Simulation summary

Compound; Space group; Theory; Computed band-gap energy [eV]
LiGaTeS; I212121, #24; HSE06; 3.00